Computed values

calcium imide in Pnma by r2SCAN -> enthalpy of formation -0.93 eV per atom
Zr₃Nb₂Si₄ in P4₁2₁2 by r2SCAN -> enthalpy of formation -0.94 eV per atom
TiSiO4 in P3121 by r²SCAN+U -> enthalpy of formation -3.12 eV per atom
RbYbI₃ in Pnma by r2SCAN -> enthalpy of formation -1.76 eV per atom
KLaTaMoO₆ in C2/c by r2SCAN -> enthalpy of formation -2.87 eV per atom
1T-titanium disulfide by r²SCAN+rVV10 -> enthalpy of formation -1.51 eV per atom [measured: formation enthalpy = -97.3 kcal/mol (α, 298 K)]
SbSe₂Br₇ in P1̄ by r²SCAN+D4 -> enthalpy of formation -0.27 eV per atom
KCd₄As₃ in P4/mmm by r²SCAN+rVV10 -> enthalpy of formation -0.31 eV per atom
RbOH·H₂O in P2₁ by HSE06+D3 -> enthalpy of formation -1.31 eV per atom [measured: RbOH(H2O) (phase not stated): formation enthalpy = -178.98 kcal/mol (single crystal, 298 K)]
NO2 in Cmc21 by r²SCAN+D4 -> enthalpy of formation -0.12 eV per atom
Cs₂PtSb₂ in Cmmm by r2SCAN -> enthalpy of formation -0.59 eV per atom
BiPtTe in P2₁3 by r2SCAN -> enthalpy of formation -0.36 eV per atom
strontium molybdate(IV) in Pm3̄m by PBE -> enthalpy of formation -2.38 eV per atom
TlSiBO4 in R-3 by PBE -> enthalpy of formation -2.23 eV per atom
Hf₄Os₅Sn in R3̄m, no spin by r2SCAN -> enthalpy of formation -0.57 eV per atom
cubic elpasolite Rb₂KVF₆ by r²SCAN+U -> enthalpy of formation -3.17 eV per atom
Ni₂MnOsO₆ in R3 by r²SCAN+U -> enthalpy of formation -1.38 eV per atom
K₆TcAs₃O in P6₃mc by r2SCAN -> enthalpy of formation -0.69 eV per atom
BaCaBe₄N₄ in Cccm by r²SCAN+rVV10 -> enthalpy of formation -1.23 eV per atom
KCo2O3 in P21 by r²SCAN+U -> enthalpy of formation -1.36 eV per atom
CsCd₄As₃ in R3̄m by r2SCAN -> enthalpy of formation -0.35 eV per atom
Si₃(BO₃)₄ in P4̄3m by PBE -> enthalpy of formation -2.50 eV per atom
RhZnGa₂ in P4₂nm, no spin by r2SCAN -> enthalpy of formation -0.41 eV per atom
Y₂FeC₄ in Ibam by PBE -> enthalpy of formation -0.31 eV per atom
MgZn₂Be₃Se₆ in C222 by r²SCANh -> enthalpy of formation -1.01 eV per atom
Co₃Cr₂F₁₅ in C2/c by r²SCAN+U -> enthalpy of formation -2.50 eV per atom
Mn5FeIr2Ge in Pmn21 by r2SCAN -> enthalpy of formation -0.24 eV per atom
Lu₂BiO₃F₃ in Imm2 by HSE06 -> enthalpy of formation -3.21 eV per atom
RbBaAuO2 in Cmmm by r2SCAN -> enthalpy of formation -1.67 eV per atom
SrHg in Pm3̄m by PBE -> enthalpy of formation -0.55 eV per atom
NaMnS₂ in C2/m by r2SCAN -> enthalpy of formation -1.14 eV per atom
Th₄U₃Tc₃ in P6₃mc by r2SCAN -> enthalpy of formation -0.06 eV per atom